Simulation summary

Ti2Hf2P5 [C2/m] was studied in hybrid DFT (HSE06) (remark: doubtful: it includes the strain energy of another functional's geometry), where its energy of mixing from Ti4P5 and Hf4P5 in the I4/m structure equals 27.46 meV/atom.